Within r2SCAN+D3(BJ)-ATM, Ba3P2Se8 in #166 is found to have a hole mass (harmonic mean over directions) of 0.547 m_e. c-BAs (under uniaxial strain of +3% in the [001] direction, other dimensions fixed) was studied in HISS, where its lowest optical phonon at the zone centre (negative if imaginary) equals 719.6 cm⁻¹. Nb2NiRh3Al6 in #107 was studied in DFT-PBEsol, where its volume equals 14.0 Å³/atom. Within DFT-HSE06, TiPtPd2 in #123 is found to have a lowest optical phonon at the zone centre (negative if imaginary) of 118.1 cm⁻¹. Within DFT-r2SCAN, AgNi2AlO4 in #121 (ε_biax = -1.2% in the (110) plane) is found to have a magnetic moment of 0.50 μB/atom. Within DFT-r2SCAN, CaNb2Ru3 in #123 is found to have a volume of 17.2 Å³/atom. Within DFT-r2SCAN, Be3Cd3SeTe5 in #156 is found to have a density of 5.391 g/cm³, a mean distance to the nearest neighbour of 2.550 Å, a lattice constant a of 4.230 Å, a lattice constant c of 21.50 Å and a mean distance from the Be site to its 4 nearest neighbours of 2.516 Å. Within PET-OMAD-S (machine-learned potential), CuIn in C2/m is found to have a formation energy of 0.04 eV/atom. LiHf4InC2 in #187 was studied in DFT-PBEsol, where its bulk modulus equals 89 GPa. Li2PdAl in #216 was studied in DFT-r2SCAN, where its formation energy equals -0.51 eV/atom. Al5PSb4 in I-4 (+2.4% biaxial strain in the (001) plane, other dimensions held) was studied in DFT-r2SCAN, where its theoretical smallest direct gap equals 1.829 eV. LiZn2ScSe4 in #121 (0.5 GPa) was studied in DFT-PBEsol, where its static dielectric constant equals 9.5. Hf2ScCu3Al6 in C2/m was studied in optPBE-vdW, where its formation energy equals -0.37 eV/atom. BaNi2Ga2 in #12 was studied in DFT-HSE06 (remark: doubtful: it includes the strain energy of another functional's geometry), where its formation energy equals -0.36 eV/atom. CaZnAsH in R-3m was studied in DFT-HSE06, where its theoretical smallest direct gap equals 2.752 eV. Within PET-MAD-S 1.6 (machine-learned potential), NaLiZrSe3 in C2/m (+1.6% biaxial strain in the (001) plane) (remark: without LO-TO splitting) is found to have a highest zone-center phonon of 276 cm-1. AgHg2BSe4 in #82 was studied in MACE-MPA-0 (machine-learned potential), where its lowest optical phonon at the zone centre (negative if imaginary) equals 24.13 cm⁻¹. In5GaN2Bi4 in #5 was studied in DFT-r2SCAN, where its density equals 7.717 g/cm³, its mean distance to the nearest neighbour equals 2.368 Å, its lattice constant a equals 14.62 Å, its lattice constant b equals 6.703 Å, its lattice constant c equals 6.804 Å and its β of the conventional cell equals 103.3 °. Within PET-OMat-S (machine-learned potential), NbW3Mo6 in #38 is found to have a bulk modulus of 256 GPa. Within DFT-PBEsol, In3GaP4 in #6 is found to have a volume of 24.0 Å³/atom. YZrAg2 in #38 was studied in PET-MAD-S 1.6 (machine-learned potential), where its formation energy equals -0.12 eV/atom. Within DFT-r2SCAN, AgSbS in C2/m is found to have a lattice constant a of 7.809 Å, a lattice constant b of 4.403 Å, a lattice constant c of 8.635 Å, a density of 5.858 g/cm³, a mean distance to the nearest neighbour of 2.492 Å and a β of the conventional cell of 91.95 °. Mg2VO3 in #71 was studied in DFT-PBEsol, where its bulk modulus equals 172 GPa. Within DFT-r2SCAN, LaZrNO2 in #24 is found to have a highest zone-centre vibration of the computed cell of 814.8 cm⁻¹.